Computed values

## 1L-HfS$_2$ on polar 1L-CuBiP$_2$S$_6$, polar dipole away from HfS$_2$ → toward HfS$_2$, √3×√3 on 1×1 rotated 30°, polar layer strained
rev-vdW-DF2 results
remark: not checked against measurements
change in energy: -1.05 meV/Å²
change in the electrostatic potential step (vacuum above minus below): 0.608 V
change in the valence band offset (HfS2's edge minus the polar layer's): -0.314 eV
change in the conduction band offset (HfS2's edge minus the polar layer's): -0.299 eV
change in the mean electrostatic potential at HfS2's atoms relative to the polar layer's: 0.342 V

## vertical stack of monolayer WS$_2$ (top) and polar monolayer α-In$_2$Se$_3$ (bottom), polar dipole away from WS$_2$ → toward WS$_2$, √7×√7 on 2×2 rotated 19°, polar layer strained
optB86b-vdW results
remark: not checked against measurements; sensitive to the choice of valence shells
change in energy: 1.17 meV/Å²